Q: What does r²SCAN+rVV10 give for AgIn2SbTe2 (I-4m2)?
A: The shear modulus is 16 GPa and the Young's modulus is 43 GPa.

Q: What does DFT (r2SCAN) give for Hf3ZrN4 (R-3m)?
A: The computed band gap is 0.00 eV.

Q: What does DFT (r2SCAN) give for L12 Pt3Al?
A: The bulk modulus is 248 GPa.

Q: What does the Boltzmann equation for a metal (on r²SCAN's electron-phonon coupling, with PBEsol's spin-orbit correction) give for intermetallic TaW2 (I4/mmm) (spin-orbit: if heavy)?
A: The phonon-limited resistivity at 300 K in r2SCAN, with any correction for spin-orbit coupling is 5.64 μΩ cm, the phonon-limited resistivity at 300 K along the best direction in r2SCAN, with any correction for spin-orbit coupling is 5.25 μΩ cm, the ratio of the highest to the lowest resistivity by direction in r2SCAN, with any correction for spin-orbit coupling is 1.26, the mean free path of electrons at 300 K in r2SCAN, with any correction for spin-orbit coupling is 20.3 nm, the Drude lifetime of the electrons at 300 K is 21.52 fs and the resistivity at 300 K of a square wire 8 nm wide in r2SCAN, with any correction for spin-orbit coupling is 19.5 μΩ cm.

Q: What does hybrid DFT (HSE06) give for Cu2CoSiO5 (C2/m)?
A: The highest vibration at Γ, without the longitudinal shift, in HSE06 is 968 cm⁻¹, the strength of the strongest infrared line in HSE06 is 891 km/mol per formula unit, the strength per volume of all the infrared lines in HSE06 is 50.60 km/mol per Å³ and the share of the strongest infrared line in the strength of all, in HSE06 is 17 %.

Task: estimate the r²SCAN+rVV10 result for TiSe2 (P-6m2).
Answer: density 5.16 g/cm³, energy above competing phases 133 meV/atom, cohesive energy 4.61 eV/atom and states at Fermi level 0.18 per eV per atom
Experiment gives TiSe2 (P-3m1) a cohesive energy of 4.49 eV per atom (heats of formation). Experiment gives TiSe2 (hexagonal, P-3m1) a density of 5.26 g/cm³.

Task: estimate the DFT (r2SCAN) result for barium cadmium sulfide (BaCdS2) (Pnma).
Answer: density-of-states mass of the electrons 0.33 mₑ, density-of-states mass of the holes 2.76 mₑ, electrons' least distance to the next band, among the states near their edge 0.27 eV, electron mass in the lightest direction 0.28 mₑ, electron mass in the heaviest direction 0.46 mₑ and distance from the electrons' edge to the other spin's 0.00 eV

Q: What does DFT-PBEsol give for Ba4SI3 (P2/c)?
A: The density is 5.28 g/cm³, the energy above competing phases is 14 meV/atom and the states at Fermi level is 0.50 per eV per atom.

Q: What does PBE0 give for Ba(O2)2 (P-1)?
A: The volume is 17.8 Å³ per atom.

Q: What does r²SCAN+rVV10, for the best-conducting or the mean polarisation give for Na12LiIn6 (R-3)?
A: The energy of the lowest plasmon for the best-conducting or the mean polarisation is 9.34 eV.

Q: What does strained cells' stresses (r²SCAN+rVV10) give for calcium yttrium telluride (CaY2Te4) (P2/m)?
A: The longitudinal modulus, as AMSET was given it is 69 GPa.

Task: estimate the r²SCAN+U result for tetragonal FeCr2O4 (remark: without scattering by spins).
Answer: lattice thermal conductivity along a at 300 K by the Boltzmann equation in r2SCAN+U 19.39 W/(m K), lattice thermal conductivity along b at 300 K by the Boltzmann equation in r2SCAN+U 19.39 W/(m K), lattice thermal conductivity along c at 300 K by the Boltzmann equation in r2SCAN+U 18.72 W/(m K), lattice thermal conductivity in its best direction at 300 K by the Boltzmann equation in r2SCAN+U 19.39 W/(m K) and mean lattice thermal conductivity with one isotope of each element at 300 K by the Boltzmann equation in r2SCAN+U 19.30 W/(m K)
In the lab, FeCr2O4 (chromite, Fd-3m) shows a thermal conductivity of 2.4 W/(m K) (298 K, average of literature measurements, mostly 20-35 C).

Task: estimate the r²SCAN+rVV10 result for MgZnSn2As4 (I-4).
Answer: bulk modulus 60 GPa

Task: estimate the phonons alone in r²SCAN, at 300 K result for B2 TiRu (Pm-3m) (spin-orbit: if heavy).
Answer: phonon-limited resistivity at 300 K 5.27 μΩ cm and mean free path of electrons at 300 K in r2SCAN, with any correction for spin-orbit coupling 37.4 nm

Task: estimate the Boltzmann equation in r²SCAN result for gallium titanium oxide (Ga4TiO8) (C2/m).
Answer: share of the lattice thermal conductivity that is tunnelling between modes at 300 K by the Boltzmann equation in r2SCAN 5.05 %, ratio of the best direction's lattice thermal conductivity to the worst's at 300 K by the Boltzmann equation in r2SCAN 3.27, lattice thermal conductivity in its worst direction at 300 K by the Boltzmann equation in r2SCAN 5.25 W/(m K), mean width of the phonons, as a share of their frequency, at 300 K by the Boltzmann equation in r2SCAN 2.30 % and mean lattice thermal conductivity in r2SCAN at 300 K 10.08 W/(m K)

Q: What does r²SCANh, of the electrons alone, at long wavelengths give for Ba3GeO4 (Pmn21)?
A: The birefringence is 0.128 and the refractive index is 1.992.